Simulation summary

DFT (PBEsol) gives Ga2Al2SbAs3 [P-4m2] a D_calc of 4.603 g/cm^3, an average nearest-neighbor distance of 2.493 Å, a cell length a of 4.100 Å, a c of 11.59 Å and a Sb-site bond length averaged over the 4 nearest neighbours of 2.618 Å.

DFT (LDA) predicts that MnTiCa2O6 [P4/mmm] (remark: not the ground state) has a D_calc of 4.407 g/cm^3, an average nearest-neighbor distance of 2.003 Å, a cell length a of 3.755 Å, a c of 7.453 Å and a Ca-site bond length averaged over the 12 nearest neighbours of 2.649 Å.

DFT (PBEsol) predicts that L12 Cu3Pd (under biaxial strain of -4.5% in the (001) plane) has a D_calc of 10.45 g/cm^3, an average nearest-neighbor distance of 2.469 Å, a minimum first-shell distance around Pd of 2.469 Å, a distance from Pd to its farthest first-shell neighbor of 2.607 Å and an out-of-plane strain ε_⊥ for the (001) orientation of 5.946 %.

rev-vdW-DF2 gives TiPbO2Se [Pmm2] a D_calc of 6.754 g/cm^3, an average nearest-neighbor distance of 2.162 Å, a cell length a of 3.711 Å, a lattice parameter b of 5.082 Å, a c of 4.771 Å and a Se-site bond length averaged over the 4 nearest neighbours of 2.713 Å.